Calculated properties

r2SCAN+U predicts that trigonal HgInUBr6 (space group P-31c) has a net magnetic moment of 0.00 μB per atom.
r2SCAN meta-GGA gives rhombohedral CsPdF6 (space group R-3m) a nearest neighbours (Pd–F) of 1.88 Å and a nearest neighbours (Cs–F) of 3.06 Å.